{"compound": "In3AlSb4", "space_group": "P3m1", "method": "PBE+D3", "volume per atom [Å³/atom]": 33.8}
{"compound": "barium zirconium titanium oxide (Ba₂ZrTiO₆)", "space_group": "P4/mmm", "system": "uniaxial strain ∥ [001]: +0.8%", "method": "rigid-ion Morse (force field)", "volume per atom [Å³/atom]": 13.8}
{"compound": "InGa₂N₂As", "space_group": "P3m1", "system": "(11-20) in-plane biaxial strain of -2%", "method": "PBEsol", "volume per atom [Å³/atom]": 15.9}
{"compound": "Pt2S2SeTe", "space_group": "C2/m", "system": "-1% uniaxial strain along [010]", "method": "r²SCAN+D3(BJ)", "volume per atom [Å³/atom]": 21.9}